Crystal  Symmetry  Method  Remark  Result  lab value
Sr₂CaRuO₆  P2₁/c  r2SCAN  the magnetic order is undecided  net magnetic moment 0.20 μB per atom  -
AcAlCl₆  R3  HSE06  -  computed least direct gap 6.33 eV  -
cubic zinc telluride  -  r2SCAN  -  density 5.61 g/cm³; energy above competing phases -402 meV/atom; cohesive energy 2.44 eV/atom  density 5.636 g/cm³ (300 K), cohesive energy 109 kcal/mol
Ce₃Sc₄CuZn₂  P4/mmm  PBE  -  density 6.13 g/cm³; energy above competing phases 25 meV/atom; cohesive energy 3.72 eV/atom; states at Fermi level 1.23 per eV per atom  -